Calculated properties

formula & system & theory & TS distance between the two Ga atoms that become bonded [Å] & d(Cl–As) at the TS (bond formed) [Å] & d(Ga–Cl) at the TS (bond cleaved) [Å] & lower bound on the imaginary frequency of the transition state [cm⁻¹] \\
\hline
clean (110)-oriented GaAs surface & reaction GaCl3(g) → GaCl2* + Cl* (dissociative adsorption; GaCl2 goes to the Ga atom and Cl to the As atom) at two top atoms that face each other across a trough (bare Ga and bare As), A = 1.35 nm² per surface cell & r2SCAN+rVV10 & 2.58 & 2.50 & 2.58 & 149 \\